GaMg2AgSe4 in Pmn2_1 by DFT-r2SCAN => a-axis length 8.455 Å, b 7.104 Å, lattice parameter c 6.818 Å, ρ_calc 4.396 g/cc, ⟨d_NN⟩ 2.479 Å, shortest Mg–neighbor distance in the first coordination shell 2.553 Å